Computed values

crystal & symmetry & method & average volume per atom [Å³/atom] \\
\hline
Mg3CdO4 & P-6m2 & BEEF-vdW & 13.0 \\